Simulation summary

- Hf2Rh5As (Pbam, orthorhombic): DFT (r2SCAN) optical absorption per unit volume of a small spherical particle in water between 400 and 700 nm 9.2 μm²/μm³, optical absorption per unit volume of a small spherical particle in water between 700 and 1350 nm 3.1 μm²/μm³
- La2AsSe (I41/amd, tetragonal): r²SCAN+rVV10 optical absorption per unit volume of a small spherical particle in water between 400 and 700 nm 9.5 μm²/μm³, optical absorption per unit volume of a small spherical particle in water between 700 and 1350 nm 21 μm²/μm³
- Ru2ZrGa (Fm-3m, cubic): DFT (r2SCAN) optical absorption per unit volume of a small spherical particle in water between 400 and 700 nm 9.3 μm²/μm³, optical absorption per unit volume of a small spherical particle in water between 700 and 1350 nm 7.1 μm²/μm³
- Ir (P63/mmc, hexagonal): DFT (r2SCAN) optical absorption per unit volume of a small spherical particle in water between 400 and 700 nm 7.0 μm²/μm³, optical absorption per unit volume of a small spherical particle in water between 700 and 1350 nm 2.1 μm²/μm³
- ScTa4B6 (Cmmm, orthorhombic): DFT (r2SCAN) optical absorption per unit volume of a small spherical particle in water between 400 and 700 nm 14 μm²/μm³, optical absorption per unit volume of a small spherical particle in water between 700 and 1350 nm 5.1 μm²/μm³
- Ni3InSnSe2 (R-3m, rhombohedral): DFT (r2SCAN) optical absorption per unit volume of a small spherical particle in water between 400 and 700 nm 15 μm²/μm³, optical absorption per unit volume of a small spherical particle in water between 700 and 1350 nm 5.8 μm²/μm³
- SrPd (Cmcm, orthorhombic): DFT (r2SCAN) optical absorption per unit volume of a small spherical particle in water between 400 and 700 nm 24 μm²/μm³, optical absorption per unit volume of a small spherical particle in water between 700 and 1350 nm 6.9 μm²/μm³
- MgZn3Ga (P21/m): DFT (r2SCAN) optical absorption per unit volume of a small spherical particle in water between 400 and 700 nm 6.4 μm²/μm³, optical absorption per unit volume of a small spherical particle in water between 700 and 1350 nm 2.3 μm²/μm³
- Pd2VAl (P4/mmm, tetragonal): DFT (r2SCAN) optical absorption per unit volume of a small spherical particle in water between 400 and 700 nm 15 μm²/μm³, optical absorption per unit volume of a small spherical particle in water between 700 and 1350 nm 5.0 μm²/μm³
- Hf6Zn5Ga (Immm, orthorhombic): DFT (r2SCAN) optical absorption per unit volume of a small spherical particle in water between 400 and 700 nm 12 μm²/μm³, optical absorption per unit volume of a small spherical particle in water between 700 and 1350 nm 3.7 μm²/μm³
- Hf4Zn3Al (Pmm2, orthorhombic): DFT (r2SCAN) optical absorption per unit volume of a small spherical particle in water between 400 and 700 nm 20 μm²/μm³, optical absorption per unit volume of a small spherical particle in water between 700 and 1350 nm 7.2 μm²/μm³
- Sr2Mg4Sn3Ge (P-4m2): DFT (r2SCAN) optical absorption per unit volume of a small spherical particle in water between 400 and 700 nm 9.6 μm²/μm³, optical absorption per unit volume of a small spherical particle in water between 700 and 1350 nm 9.7 μm²/μm³
- CaCuSi3 (I4mm, tetragonal): DFT (r2SCAN) optical absorption per unit volume of a small spherical particle in water between 400 and 700 nm 9.2 μm²/μm³, optical absorption per unit volume of a small spherical particle in water between 700 and 1350 nm 4.4 μm²/μm³
- Pd5Cd (Cmmm): DFT (r2SCAN) optical absorption per unit volume of a small spherical particle in water between 400 and 700 nm 19 μm²/μm³, optical absorption per unit volume of a small spherical particle in water between 700 and 1350 nm 3.6 μm²/μm³
- LaYRh2B2N2 (P4mm, tetragonal): DFT (r2SCAN) optical absorption per unit volume of a small spherical particle in water between 400 and 700 nm 15 μm²/μm³, optical absorption per unit volume of a small spherical particle in water between 700 and 1350 nm 9.2 μm²/μm³
- Sc2Zn16Ga (R3m, rhombohedral): DFT (r2SCAN) optical absorption per unit volume of a small spherical particle in water between 400 and 700 nm 8.3 μm²/μm³, optical absorption per unit volume of a small spherical particle in water between 700 and 1350 nm 4.0 μm²/μm³
- Pd2NiSi (Cmcm, orthorhombic): DFT (r2SCAN) optical absorption per unit volume of a small spherical particle in water between 400 and 700 nm 20 μm²/μm³, optical absorption per unit volume of a small spherical particle in water between 700 and 1350 nm 5.5 μm²/μm³
- Hf2ZrGe (Cmcm): DFT (r2SCAN) optical absorption per unit volume of a small spherical particle in water between 400 and 700 nm 15 μm²/μm³, optical absorption per unit volume of a small spherical particle in water between 700 and 1350 nm 4.4 μm²/μm³
- PtSn2 (Pnnm, orthorhombic): DFT (r2SCAN) optical absorption per unit volume of a small spherical particle in water between 400 and 700 nm 14 μm²/μm³, optical absorption per unit volume of a small spherical particle in water between 700 and 1350 nm 7.3 μm²/μm³
- PdZn8 (I4/mmm, tetragonal): DFT (r2SCAN) optical absorption per unit volume of a small spherical particle in water between 400 and 700 nm 12 μm²/μm³, optical absorption per unit volume of a small spherical particle in water between 700 and 1350 nm 2.2 μm²/μm³
- Ta3Ga2C (P4132, cubic): DFT (r2SCAN) optical absorption per unit volume of a small spherical particle in water between 400 and 700 nm 12 μm²/μm³, optical absorption per unit volume of a small spherical particle in water between 700 and 1350 nm 3.8 μm²/μm³
- Ta2SiC (P63/mmc, hexagonal): DFT (r2SCAN) optical absorption per unit volume of a small spherical particle in water between 400 and 700 nm 12 μm²/μm³, optical absorption per unit volume of a small spherical particle in water between 700 and 1350 nm 4.7 μm²/μm³
- Sr2Pt4ZnIn3 (P-4m2, tetragonal): DFT (r2SCAN) optical absorption per unit volume of a small spherical particle in water between 400 and 700 nm 27 μm²/μm³, optical absorption per unit volume of a small spherical particle in water between 700 and 1350 nm 5.2 μm²/μm³
- YMgCu2 (Fm-3m): DFT (r2SCAN) optical absorption per unit volume of a small spherical particle in water between 400 and 700 nm 31 μm²/μm³, optical absorption per unit volume of a small spherical particle in water between 700 and 1350 nm 4.6 μm²/μm³